First-principles data

When the band of the symmetric C-H stretch of CH3 bonded to O (3 modes per cell) at the reacting site after the step O-H* + Hf(OMe)4 → O-Hf(OMe)3* + MeOH on α-cristobalite SiO₂(101) with a single-silanol density of 4.9 nm⁻² (1.6 nm² surface cell) is calculated with r2SCAN+rVV10 (remark: the product may have lower forms), the avg. bond length (stretching bonds) is 1.095 angstrom and the longitudinal interatomic force constant (Cartesian IFC) of the bond is 29.1 eV/Å².
We ran rev-vdW-DF2 on the band of the antisymmetric B-H stretch of BH2 bonded to two Si (one mode per cell) at the reacting site after the step B2H6(g) → BH3* + BH3(g) (at the two atoms of one dimer (bare Si and bare Si)) on otherwise H-covered Si(001)-2×1 (2.4 nm² cell) (remark: the product may have lower forms) and found that its avg. bond length (stretching bonds) is 1.206 angstrom.
We ran PBEsol on the band of the symmetric N-C stretch of CH3 bonded to N (mixed with the rock of CH3 bonded to N; 3 modes per cell) at the reacting site after the step N-H* + Hf(NMe2)4 → N-Hf(NMe2)3* + HNMe2 on β-Si₃N₄(0001) (NH₂: 6.0 nm⁻², NH: 6.0 nm⁻²) (1.5 nm² surface cell) (remark: the product may have lower forms) and found that its avg. bond length (stretching bonds) is 1.445 angstrom.